Crystal & Functional & Remark & Result & observed \\
\hline
Ge/Al$_{0.25}$Ga$_{0.75}$As$_{0.75}$P$_{0.25}$ heterojunction on Ge(110) & HSE06 + spin-orbit coupling & this method failed a lab check: barrier for electrons & electron barrier from the first layer into the second 0.234 eV & - \\
Al0.0625Ga0.9375N/In0.25Ga0.75N on GaN(10−10) & HSE06 + spin-orbit coupling & - & electron barrier from the first layer into the second -0.662 eV; calculated first layer's gap 3.32 eV; calculated second layer's gap 2.43 eV & - \\
In$_{0.3125}$Al$_{0.5}$Ga$_{0.1875}$N/In$_{0.1875}$Al$_{0.8125}$N heterojunction on ZnO(0001) & HSE06 + spin-orbit coupling & - & electron barrier from the first layer into the second 0.675 eV & - \\
Ge$_{0.875}$Sn$_{0.125}$/Si$_{0.5625}$Ge$_{0.34375}$Sn$_{0.09375}$ heterojunction on Si$_{0.25}$Ge$_{0.75}$(001) & HSE06 + spin-orbit coupling & - & electron barrier from the first layer into the second -0.114 eV; hole barrier from the first layer into the second 0.634 eV; calculated second layer's gap 0.859 eV & - \\
In$_{0.5625}$Ga$_{0.4375}$As/In$_{0.6875}$Ga$_{0.3125}$As$_{0.5}$P$_{0.5}$ heterojunction on InP(001) & HSE06 + spin-orbit coupling & - & electron barrier from the first layer into the second 0.165 eV; hole barrier from the first layer into the second 0.180 eV; calculated first layer's gap 0.601 eV; calculated second layer's gap 0.945 eV & - \\
In$_{0.6875}$Ga$_{0.3125}$As/In$_{0.375}$Al$_{0.625}$As$_{0.8125}$Sb$_{0.1875}$ heterojunction on In$_{0.5}$Al$_{0.5}$As(001) & HSE06 + spin-orbit coupling & - & electron barrier from the first layer into the second 0.805 eV; hole barrier from the first layer into the second 0.121 eV; calculated first layer's gap 0.479 eV; calculated second layer's gap 1.41 eV & - \\
In0.1875Al0.125Ga0.6875As/In0.25Ga0.75As0.125P0.875 on GaAs(001) & HSE06 + spin-orbit coupling & - & electron barrier from the first layer into the second 0.299 eV; hole barrier from the first layer into the second 0.351 eV; calculated first layer's gap 1.23 eV; calculated second layer's gap 1.88 eV & - \\
ZnTe/ZnSe heterojunction on ZnSe$_{0.5}$Te$_{0.5}$(110) & HSE06 + spin-orbit coupling & - & electron barrier from the first layer into the second -1.06 eV; hole barrier from the first layer into the second 1.02 eV; calculated first layer's gap 1.90 eV; calculated second layer's gap 1.86 eV & the interface of ZnSe with ZnTe: valence band offset 0.8 eV (in size, approximate value) \\
Zn$_{0.9375}$Cd$_{0.0625}$Se/Zn$_{0.375}$Cd$_{0.625}$S heterojunction on GaAs(001) & HSE06 + spin-orbit coupling & - & electron barrier from the first layer into the second -0.441 eV; hole barrier from the first layer into the second 0.641 eV; calculated first layer's gap 2.23 eV; calculated second layer's gap 2.43 eV & - \\
Al$_{0.875}$Ga$_{0.125}$As/In$_{0.1875}$Al$_{0.3125}$Ga$_{0.5}$P heterojunction on GaAs(001) & HSE06 + spin-orbit coupling & - & electron barrier from the first layer into the second -0.0836 eV; hole barrier from the first layer into the second 0.0649 eV; calculated first layer's gap 1.96 eV; calculated second layer's gap 1.95 eV & - \\
AlP/Al$_{0.375}$Ga$_{0.625}$As$_{0.1875}$P$_{0.8125}$ heterojunction on In$_{0.0625}$Ga$_{0.9375}$P(001) & HSE06 + spin-orbit coupling & - & electron barrier from the first layer into the second 0.382 eV; hole barrier from the first layer into the second -0.532 eV; calculated first layer's gap 2.25 eV; calculated second layer's gap 2.10 eV & - \\
GaAs$_{0.3125}$Sb$_{0.6875}$/CdS$_{0.8125}$Se$_{0.1875}$ heterojunction on InP(110) & HSE06 + spin-orbit coupling & this method failed a lab check: barrier for electrons & electron barrier from the first layer into the second -0.631 eV & - \\
KNbO$_{3}$/LaAl$_{0.25}$Sc$_{0.75}$O$_{3}$ heterojunction on KTaO$_{3}$(001) & a dielectric-dependent hybrid + spin-orbit coupling & this method failed a lab check: barrier for electrons & electron barrier from the first layer into the second 3.28 eV & - \\
InP/In$_{0.4375}$Al$_{0.5625}$As$_{0.3125}$P$_{0.1875}$Sb$_{0.5}$ heterojunction on InP(001) & HSE06 + spin-orbit coupling & - & electron barrier from the first layer into the second 0.634 eV; hole barrier from the first layer into the second -0.723 eV; calculated first layer's gap 1.38 eV; calculated second layer's gap 1.30 eV & - \\
In$_{0.5}$Ga$_{0.5}$P/In$_{0.5}$Al$_{0.125}$Ga$_{0.375}$P heterojunction on GaAs(001) & HSE06 + spin-orbit coupling & - & electron barrier from the first layer into the second 0.0744 eV; hole barrier from the first layer into the second 0.0626 eV; calculated first layer's gap 1.92 eV; calculated second layer's gap 2.05 eV & - \\
In$_{0.5}$Ga$_{0.5}$P/In$_{0.5}$Al$_{0.1875}$Ga$_{0.3125}$As$_{0.8125}$P$_{0.1875}$ heterojunction on GaAs(001) & HSE06 + spin-orbit coupling & - & electron barrier from the first layer into the second -0.286 eV; hole barrier from the first layer into the second -0.436 eV; calculated first layer's gap 1.94 eV; calculated second layer's gap 1.22 eV & - \\